First-principles data

## PdP2O6 [Pmna, #53]
GW (G0W0 from r²SCAN) results
calculated least direct gap: 5.09 eV
quasiparticle weight at valence top: 0.77
quasiparticle weight at conduction bottom: 0.78
calculated band gap with spin-orbit coupling: 4.97 eV
calculated least direct gap with spin-orbit coupling: 5.04 eV

## PbSiSe3 [C2/m, #12]
HSE06 results
calculated least direct gap: 2.37 eV
calculated band gap with spin-orbit coupling: 1.98 eV
calculated least direct gap with spin-orbit coupling: 2.17 eV

## Rb3SmEr2S6 [C2/m, #12]
HSE06 results
remark: 4f levels left out
calculated least direct gap: 3.59 eV

## Np2ONS [P3m1]
HSE06 results
calculated least direct gap: 1.25 eV

## Al2Te2O7 [C2/c, #15]
r2SCAN results
calculated least direct gap: 3.44 eV
calculated band gap with spin-orbit coupling: 3.38 eV

## Fr2PbF8 [C2/m, #12]
HSE06 results
calculated least direct gap: 5.07 eV
calculated band gap with spin-orbit coupling: 4.78 eV
calculated least direct gap with spin-orbit coupling: 4.81 eV

## Rb3MnF5 [I4/mcm, #140]
r²SCAN+U results
calculated least direct gap: 4.30 eV

## CaCd2Cl6 [R3, #146]
HSE06 results
calculated least direct gap: 5.04 eV
calculated band gap with spin-orbit coupling: 5.01 eV

## Na2Pb2Ge2O7 [P-3, #147]
HSE06 results
calculated least direct gap: 4.15 eV
calculated band gap with spin-orbit coupling: 3.61 eV
calculated least direct gap with spin-orbit coupling: 4.07 eV

## Li6Ti2O7 [P-1, #2]
r2SCAN results
calculated least direct gap: 3.81 eV

## Y3CuSnS7 [P6_3, #173]
HSE06 results
calculated least direct gap: 2.55 eV
calculated band gap with spin-orbit coupling: 2.55 eV
calculated least direct gap with spin-orbit coupling: 2.55 eV

## PbCuInCl6 [P-31c, #163]
r²SCAN+rVV10 results
calculated least direct gap: 1.32 eV
calculated band gap with spin-orbit coupling: 1.04 eV

## Dy5(BO3)2F9 [C2/c, #15]
r2SCAN results
remark: 4f levels left out
calculated least direct gap: 6.78 eV

## CsBiZnTe3 [Cmcm]
HSE06 results
calculated least direct gap: 1.14 eV
calculated band gap with spin-orbit coupling: 0.47 eV
calculated least direct gap with spin-orbit coupling: 0.64 eV

## SrMg2(PO4)2 [P-3, #147]
HSE06 results
calculated least direct gap: 6.69 eV
calculated band gap with spin-orbit coupling: 6.69 eV

## BaCu4S3 [Pnma]
r2SCAN results
calculated least direct gap: 0.94 eV